compound & symmetry & theory & remark & highest phonon wavenumber at q = 0 (without LO–TO splitting) [cm-1] \\
\hline
ZnPt$_6$Nb & P4/mmm, tetragonal & SevenNet-0 (machine-learned potential) & without LO-TO splitting & 144 \\
C4H6I2N2Zn & Cmcm & SevenNet-0+D3(BJ) (machine-learned potential) & without LO-TO splitting & 3112 \\